Computed values

* PtRhCo2 in P4/mmm, no. 123: PBE with spin-orbit coupling, self-consistent magnetic anisotropy constant K (PBE, self-consistent) 8.31 MJ/m³, E_MCA per magnetic atom (self-consistent GGA-PBE) 0.902 meV
* AlIr2Fe2 in I4/mmm, no. 139: PBE with spin-orbit coupling, self-consistent magnetic anisotropy constant K (PBE, self-consistent) 9.70 MJ/m³, E_MCA per magnetic atom (self-consistent GGA-PBE) 1.000 meV
* MnPt in P4/mmm: PBE with spin-orbit coupling, self-consistent magnetic anisotropy constant K (PBE, self-consistent) 0.32 MJ/m³, E_MCA per magnetic atom (self-consistent GGA-PBE) 0.059 meV